DFT results

Within rev-vdW-DF2, Hf₂ZrS₃Se₃ (P3m1) is found to have a formation energy of -1.54 eV atom⁻¹. Within PBE+U, Li4Gd7Zn4Si10 (Cmmm) is found to have a formation energy of -0.54 eV atom⁻¹. YBaCuMnO₅ (P4mm) was studied in GGA-PBEsol, where its formation energy equals -2.32 eV atom⁻¹. Within GGA-PBE, NbMo (Pm3̄m) is found to have a formation energy of -0.13 eV atom⁻¹.